{"formula": "ThNi", "sg": "Pnma", "case": "(100) surface, 20.8 Å film", "xc": "DFT (PBEsol)", "D(E) averaged from about 0.2 eV below to about 0.2 eV above E_F [states/eV per atom]": 0.967}